Relaxed structures from a DFT study of Ni(CH2CHCH2)(CH2CHCH) adsorbed on Ni/Si-terminated NiSi(010) (axes b < a < c)

They can include metastable forms and reference structures, such as a clean host or a free molecule. Learned potentials proposed many of the starting structures, and made any amorphous part.

A slab (C6H9Ni41Si40), relaxed in rev-vdW-DF2 with the first 32 atoms held:
96
Lattice="11.2008 0 0 -5.6004 10.3126 0 0 0 25" pbc="T T F"
Ni 1.742 0.04 6
Ni 7.342 0.04 6
Si -0.473 0.931 6
Si 5.128 0.931 6
Ni 1.058 2.618 6
Ni 6.659 2.618 6
Si 3.273 3.509 6
Si 8.873 3.509 6
Ni 1.742 5.196 6
Ni 7.343 5.196 6
Si -0.473 6.087 6
Si 5.128 6.087 6
Ni 1.058 7.774 6
Ni 6.659 7.774 6
Si -2.328 8.666 6
Si 3.273 8.666 6
Si 2.328 1.647 7.682
Si 7.928 1.647 7.682
Ni -1.058 2.538 7.682
Ni 4.542 2.538 7.682
Si 0.473 4.225 7.682
Si 6.073 4.225 7.682
Ni -1.742 5.117 7.682
Ni 3.858 5.117 7.682
Si -3.273 6.803 7.682
Si 2.328 6.803 7.682
Ni -1.058 7.695 7.682
Ni 4.542 7.695 7.682
Si 0.473 9.382 7.682
Si 6.073 9.382 7.682
Ni -1.742 10.273 7.682
Ni 3.858 10.273 7.682
Si 5.122 0.954 9.349
Si 3.274 3.495 9.349
Ni 1.749 5.204 9.329
Ni 7.359 5.205 9.327
Si 5.144 6.121 9.329
Si -2.354 8.672 9.346
Ni 1.725 0.046 9.405
Ni 7.346 0.047 9.379
Si -0.462 0.939 9.358
Ni 1.06 2.631 9.355
Ni 6.665 2.637 9.369
Si 8.91 3.536 9.362
Si -0.47 6.073 9.359
Ni 1.055 7.777 9.372
Ni 6.652 7.792 9.371
Si 3.278 8.668 9.367
Ni 3.861 5.129 10.935
Si 2.372 1.69 11.023
Si 8.047 1.687 10.952
Si 0.496 4.247 11.033
Si 6.03 4.266 10.98
Si -3.269 6.733 11.033
Si 2.362 6.815 11.027
Ni -1.103 7.658 11.003
Si 0.356 9.38 10.967
Ni -1.755 10.278 11.03
Ni 4.521 2.537 11.076
Ni -1.021 2.56 11.067
Ni -1.7 5.091 11.084
Ni 4.502 7.682 11.087
Si 6.014 9.365 11.084
Ni 3.906 10.27 11.051
Ni 7.303 0.106 12.327
Ni 6.65 2.629 12.408
Ni 1.738 0.109 12.488
Ni 6.629 7.728 12.538
Ni 1.046 7.853 12.46
Ni 1.167 2.725 12.557
Ni 7.32 5.156 12.563
Ni 1.768 5.271 12.574
Si -2.503 8.63 12.566
Si 5.194 0.896 12.718
Si -0.374 1.014 12.716
Si 3.301 3.601 12.72
Si 5.164 5.982 12.676
Si -0.366 6.105 12.679
Si 3.164 8.755 12.741
Si 8.781 3.396 12.776
Ni 8.075 1.598 14.152
C 10.023 1.099 14.414
C 4.872 0.664 14.613
C 3.684 8.964 14.587
H 4.684 8.516 14.748
H -1.105 9.957 14.786
H 4.082 1.376 14.908
H -0.802 1.93 15.03
C 9.318 0.085 15.07
H 2.97 8.366 15.176
H 6.123 3.047 15.337
C 6.145 0.899 15.356
C 6.679 2.146 15.611
H 6.617 0.019 15.801
H 9.127 0.209 16.146
H 7.451 2.275 16.376

A slab (C6H9Ni41Si40), relaxed in rev-vdW-DF2 with the first 32 atoms held:
96
Lattice="11.2008 0 0 -5.6004 10.3126 0 0 0 25" pbc="T T F"
Ni 1.742 0.04 6
Ni 7.342 0.04 6
Si -0.473 0.931 6
Si 5.128 0.931 6
Ni 1.058 2.618 6
Ni 6.659 2.618 6
Si 3.273 3.509 6
Si 8.873 3.509 6
Ni 1.742 5.196 6
Ni 7.343 5.196 6
Si -0.473 6.087 6
Si 5.128 6.087 6
Ni 1.058 7.774 6
Ni 6.659 7.774 6
Si -2.328 8.666 6
Si 3.273 8.666 6
Si 2.328 1.647 7.682
Si 7.928 1.647 7.682
Ni -1.058 2.538 7.682
Ni 4.542 2.538 7.682
Si 0.473 4.225 7.682
Si 6.073 4.225 7.682
Ni -1.742 5.117 7.682
Ni 3.858 5.117 7.682
Si -3.273 6.803 7.682
Si 2.328 6.803 7.682
Ni -1.058 7.695 7.682
Ni 4.542 7.695 7.682
Si 0.473 9.382 7.682
Si 6.073 9.382 7.682
Ni -1.742 10.273 7.682
Ni 3.858 10.273 7.682
Ni 1.764 0.041 9.337
Si -0.425 0.933 9.315
Si 8.851 3.531 9.329
Si 5.184 6.103 9.306
Ni 1.036 7.796 9.35
Si 3.238 8.68 9.307
Ni 7.314 0.052 9.385
Si 5.117 0.921 9.353
Ni 1.071 2.62 9.373
Ni 6.637 2.615 9.354
Si 3.259 3.473 9.362
Ni 1.738 5.203 9.379
Ni 7.357 5.213 9.354
Si -0.486 6.118 9.362
Ni 6.696 7.81 9.381
Si -2.298 8.659 9.382
Ni -1.081 2.549 10.949
Ni 3.881 5.129 10.915
Ni 4.57 7.733 10.917
Ni 3.866 10.293 10.925
Si 7.948 1.655 11.011
Si 0.421 4.232 11.003
Si 6.022 4.192 11.002
Si 2.411 6.873 10.963
Ni -1.724 10.243 11.046
Si 2.304 1.548 11.1
Ni 4.506 2.472 11.081
Ni -1.724 5.132 11.059
Si -3.275 6.781 11.064
Si 0.458 9.345 11.093
Si -5.128 9.472 11.067
Ni -1.082 7.682 11.153
Ni 1.788 5.276 12.396
Ni 7.39 0.061 12.542
Ni 6.683 2.648 12.542
Ni 1.009 2.681 12.519
Ni 7.284 5.185 12.534
Ni 6.563 7.803 12.519
Si 8.797 3.473 12.64
Si 3.162 3.558 12.56
Si 5.148 6.041 12.615
Ni 1.211 7.8 12.598
Si 3.335 8.668 12.637
Si 10.653 0.976 12.657
Si -0.339 6.062 12.721
Si -2.559 8.664 12.655
Ni 1.604 0.102 12.845
Si 5.199 0.957 12.772
Ni -0.605 9.018 13.655
C 4.295 0.478 14.329
C 2.859 0.776 14.541
C -0.794 6.114 14.575
H 2.624 1.845 14.676
H -1.873 6.261 14.741
C -3.732 10.2 14.937
H 1.101 7.2 14.952
C 0.01 7.323 14.962
H -0.468 5.2 15.097
H 4.874 0.789 15.218
H -3.497 9.162 15.174
H 0.927 0.265 15.342
C -0.52 8.443 15.604
H -1.533 8.418 16.012
H 0.162 9.154 16.078

A slab (C6H9Ni41Si40), relaxed in rev-vdW-DF2 with the first 32 atoms held:
96
Lattice="11.2008 0 0 -5.6004 10.3126 0 0 0 25" pbc="T T F"
Ni 1.742 0.04 6
Ni 7.342 0.04 6
Si -0.473 0.931 6
Si 5.128 0.931 6
Ni 1.058 2.618 6
Ni 6.659 2.618 6
Si 3.273 3.509 6
Si 8.873 3.509 6
Ni 1.742 5.196 6
Ni 7.343 5.196 6
Si -0.473 6.087 6
Si 5.128 6.087 6
Ni 1.058 7.774 6
Ni 6.659 7.774 6
Si -2.328 8.666 6
Si 3.273 8.666 6
Si 2.328 1.647 7.682
Si 7.928 1.647 7.682
Ni -1.058 2.538 7.682
Ni 4.542 2.538 7.682
Si 0.473 4.225 7.682
Si 6.073 4.225 7.682
Ni -1.742 5.117 7.682
Ni 3.858 5.117 7.682
Si -3.273 6.803 7.682
Si 2.328 6.803 7.682
Ni -1.058 7.695 7.682
Ni 4.542 7.695 7.682
Si 0.473 9.382 7.682
Si 6.073 9.382 7.682
Ni -1.742 10.273 7.682
Ni 3.858 10.273 7.682
Ni 6.665 2.619 9.331
Si 3.235 3.507 9.303
Ni 1.741 5.211 9.342
Ni 7.374 5.198 9.339
Si -0.458 6.106 9.345
Si 5.171 6.099 9.323
Si 3.251 8.693 9.342
Ni 1.729 0.048 9.383
Ni 7.334 0.055 9.376
Si 5.123 0.911 9.358
Si -0.504 0.951 9.372
Ni 1.036 2.626 9.351
Si 8.893 3.494 9.374
Ni 1.06 7.794 9.388
Ni 6.676 7.798 9.403
Si -2.322 8.685 9.358
Ni 4.54 2.545 10.934
Ni 3.877 5.09 10.928
Si 2.372 1.674 10.996
Si 7.93 1.672 11.046
Si 0.474 4.202 11.027
Si 6.065 4.211 10.973
Ni -1.702 5.116 11.017
Si -3.203 6.795 11.033
Si 2.392 6.8 11.031
Ni 4.501 7.689 10.969
Si 0.417 9.393 11.04
Si 5.967 9.425 11.018
Ni -1.081 2.532 11.124
Ni -1.068 7.69 11.054
Ni -1.747 10.26 11.095
Ni 3.855 10.302 11.093
Ni 6.587 7.79 12.41
Ni 1.689 0.117 12.479
Ni 7.28 0.103 12.527
Ni 1.12 2.655 12.54
Ni 1.814 5.186 12.531
Ni 7.315 5.229 12.523
Ni 1.131 7.831 12.503
Ni 6.636 2.694 12.565
Si 5.185 6.026 12.566
Si -0.285 6.078 12.598
Si 5.165 0.988 12.664
Si 3.288 3.449 12.684
Si 8.783 3.549 12.676
Si -2.484 8.648 12.715
Si 3.269 8.732 12.727
Si -0.441 0.964 12.844
Ni -5.038 9.308 14.321
C 4.159 8.681 14.391
H 8.89 1.238 14.498
C 9.942 0.893 14.609
C -2.082 8.612 14.583
H -1.039 8.904 14.792
H 4.08 7.726 14.93
H 2.814 0.35 14.987
H -2.254 7.6 14.981
C -3.069 9.612 15.129
C 4.42 9.816 15.177
H -0.744 1.62 15.26
C -4.066 9.329 16.069
H 4.437 9.72 16.268
H -4.155 8.324 16.497
H -4.473 10.14 16.68
